HISS run on vacant O site near the boundary between non-crystalline HfO2 and non-crystalline In2O3, z = 5.0 Å into a-In2O3 (z = 0 at interface 1), bonding neighbors: 4 In (remark: one site in one model; one charge is only metastable; the glass itself may hold the carrier; the defect moves or rebonds away from this site; not converged with the cell's size; a lower structure may be missing; the same calculation in HSE06 missed its lab check) finished: transition level above valence band of amorphous In2O3 (+2/0) = 3.95 eV